First-principles data

crystal & case & functional & result \\
\hline
[Ti(C5H7O2)(OH)(H2O)3]2+ in water & octahedral, singlet, ligand bound by 2 carbonyl O; ligand, in any protonation state: acetylacetonate & ωB97M-V/SMD//B3LYP-D4 with no outer waters & Ti charge in Knizia's intrinsic atomic orbital scheme 1.55 e; intrinsic atomic orbital charge on the acetylacetonate ligand -0.06 e; mean IAO charge of the aqua ligands 0.23 e; IAO partial charge of the OH ligand -0.18 e; intrinsic atomic orbital (IAO) charge of the most positive hydrogen 0.457 e \\
aqueous-phase [TiO(C3H2O4)(H2O)3] & distorted octahedral, singlet, ligand bound by 2 carboxyl O; ligand, in any protonation state: malonate & ωB97M-V/SMD//B3LYP-D4 with no outer waters & Ti charge in Knizia's intrinsic atomic orbital scheme 1.41 e; intrinsic atomic orbital charge on the malonate ligand -1.26 e; mean IAO charge of the aqua ligands 0.16 e; IAO partial charge on the oxo oxygen -0.63 e; intrinsic atomic orbital (IAO) charge of the most positive hydrogen 0.449 e \\
[Ti(H3SiO4)(OH)2(H2O)3]+ in water & distorted octahedral, singlet, ligand bound by 1 O, protonated at O ×3; ligand, in any protonation state: silicate & ωB97M-V/SMD//B3LYP-D4 with no outer waters & Ti charge in Knizia's intrinsic atomic orbital scheme 1.50 e; IAO charge on the H3SiO4 ligand -0.36 e; mean IAO charge of the aqua ligands 0.17 e; mean q_IAO per OH ligand -0.32 e; intrinsic atomic orbital (IAO) charge of the most positive hydrogen 0.444 e \\
aqueous-phase [Ti(C6H4O2)(OH)2(H2O)2] & distorted octahedral, singlet, ligand bound by 2 phenolic O; ligand, in any protonation state: catecholate & ωB97M-V/SMD//B3LYP-D4 with no outer waters & Ti charge in Knizia's intrinsic atomic orbital scheme 1.49 e; intrinsic atomic orbital charge on the catecholate ligand -1.06 e; mean IAO charge of the aqua ligands 0.17 e; mean q_IAO per OH ligand -0.38 e; intrinsic atomic orbital (IAO) charge of the most positive hydrogen 0.442 e \\
triply charged cation [Ti(NH3)(H2O)5]³⁺ in water & geometry: octahedral, multiplicity: 2 & ωB97M-V/SMD//B3LYP-D4 with no outer waters & Ti charge in Knizia's intrinsic atomic orbital scheme 1.52 e; intrinsic atomic orbital charge on the ammonia ligand 0.27 e; mean IAO charge of the aqua ligands 0.24 e; intrinsic atomic orbital (IAO) charge of the most positive hydrogen 0.455 e; electron spin population at the titanium centre 0.99 \\